{"formula": "orthorhombic MgSn2S2Se", "sg": "Immm", "xc": "SevenNet-l3i5 (machine-learned potential)", "lowest optical phonon at the zone centre (negative if imaginary) [cm⁻¹]": -79.46}